[DFT-r2SCAN] monoclinic Cu2HgSnTe3Se (Cm, monoclinic): G-modulus = 21 GPa, E = 55 GPa
[DFT-r2SCAN] Pt2In3 (P-3m1): G-modulus = 47 GPa, E = 126 GPa
[DFT-r2SCAN] orthorhombic ZrPdAs (Pmmn, orthorhombic): bulk modulus B = 156 GPa
[DFT-r2SCAN] trigonal Ba8Ta7O24 (P3m1, trigonal), neutral oxygen vacancy: change in total supercell magnetisation on introducing a vacancy = 0.55 μ_B
[DFT-r2SCAN] Mn3Co4Ga (I4/mmm): magnetic moment = 1.52 Bohr magnetons per atom
[r²SCAN+rVV10] TaMo (Pm-3m): enthalpy of formation = -0.20 eV per atom
[DFT-r2SCAN] tetragonal SrMoO4: enthalpy of formation = -2.77 eV per atom [expt.: formation enthalpy -370 kcal/mol (298 K)]
[DFT-r2SCAN] GaGeO3 (P-31m), (2-1-11) surface (remark: perhaps lowered by a distortion): surface energy γ = 1.20 J m-2
[DD-RSH-CAM, as a correction to r²SCAN+rVV10] KBS2 (R-3c), (10-11) surface (remark: about 1.0 eV less on a face of like energy): DD-RSH-CAM ionization potential = 6.88 eV, electron affinity (EA) from the DD-RSH-CAM hybrid functional = 1.79 eV
[DFT-r2SCAN] Li2SrSiO4 (P3121): calculated density = 3.56 g/cc, energy above the convex hull of competing phases = -20 meV atom⁻¹, cohesive energy of the solid = 5.52 eV per atom
[r²SCAN+rVV10] trigonal Na2SeO3 (P-3, trigonal): calculated density = 3.53 g/cc, cohesive energy of the solid = 3.85 eV per atom [expt.: Na2SeO3 (monoclinic, P21/c): density 3.4 g/cm³]
[r²SCAN+rVV10] BaPt4Ge2 (P42/mnm): calculated band gap Eg = 0.00 eV
[HSE06 (on a learned potential's structures, which DFT didn't relax again where its forces were small, with any size correction from that potential's own relaxations, and in HSE06's lattice)] cubic Ca3Bi2Ge3O12 (Ia-3d, cubic): HSE06 migration barrier of interstitial Cu along the lowest-energy path = 0.607 eV
[DFT-r2SCAN] PbAl2O4 (Ama2), neutral O vacancy: change in total supercell magnetisation on introducing a vacancy = 0.00 μ_B
[DFT-HSE06] orthorhombic Al10Ge2O19 (Cmc2_1, orthorhombic): cell volume per atom = 11.2 Å3/atom
[r²SCAN+rVV10] rhombohedral MgAl10O16 (R3m, rhombohedral): bulk modulus B = 211 GPa
[DFT (LDA)] tetragonal Mg4RhAg3 (P4/mmm, tetragonal), compare: elements: volume V calculated within the local density approximation (LDA) = 16.17 Å3/atom, E_f (LDA) = -0.329 eV per atom
[evGW0] orthorhombic KGe2N3 (Cmc2_1, orthorhombic): calculated band gap Eg = 3.79 eV
[the study of a defect (r²SCAN, along one configuration coordinate)] olivine Mg2SiO4, nitrogen substitutional on oxygen: room-temperature linewidth of the acceptor emission band = 0.783 eV
[the RPA on formation and cohesion (on r²SCAN's orbitals)] rock-salt ZrN (remark: from hcp Zr): RPA-calculated E_form = -1.85 eV per atom [expt.: formation enthalpy -87 kcal/mol (298 K)]
[DFT-HSE06] orthorhombic Sr2Ga2O5 (Pbca, orthorhombic): calculated direct gap Eg^dir = 4.83 eV, calculated band gap in the presence of spin-orbit coupling = 4.83 eV, calculated density = 5.05 g/cc, energy above the convex hull of competing phases = 8 meV atom⁻¹
[DFT-HSE06] tetragonal TlDyTe4 (P4/nbm, tetragonal) (remark: 4f levels left out): calculated direct gap Eg^dir = 1.59 eV, calculated band gap in the presence of spin-orbit coupling = 0.44 eV
[GW (G₀W₀@r²SCAN)] CaAlSiO4F (C2/c), start: r²SCAN: calculated band gap Eg = 8.85 eV
[r²SCAN+rVV10] Ca2MnO4 (Cmce): enthalpy of formation = -2.90 eV per atom